Calculated properties

SnPb$_2$S$_3$ (Immm, No. 71), (001) face, thickness t = 12.4 Å / r2SCAN / CBM depth below vacuum 3.15 eV
zincblende indium(III) antimonide (F-43m, No. 216), (110) face, thickness t = 9.3 Å / revTPSS / CBM depth below vacuum 3.79 eV [experimental value: electron affinity 4.59 eV (single crystal, (110) face, photoelectric threshold minus gap)]
half-Heusler TiPtGe (F-43m, No. 216), (110) face, thickness t = 4.2 Å / PBE / CBM depth below vacuum 4.14 eV
antimony oxysulfide (Sb$_2$OS$_2$), two-dimensional structure / SCAN / CBM depth below vacuum 3.40 eV